DFT results

At the PBEsol level, CdCoO2(10-10) surface (R-3m, rhombohedral) (4.4 Å thick layer) shows a work function of 4.6 eV.
According to PBEsol, a (010) thin film of HfSnO4 (~10 Å thick ({110} of the parent tetragonal lattice), outermost O replaced by S) has a work function of 5.4 eV.
At the PBE level, Ti5C2N3(010) surface (Immm, orthorhombic) (4.3 Å thick layer) shows a work function of 3.1 eV.
According to LDA, hcp Cu(10-10) surface (P6_3/mmc, hexagonal) (6.6 Å thick layer) has a work function of 5.0 eV. When Cu (fcc, Fm-3m) is measured, the work function is 4.6 eV.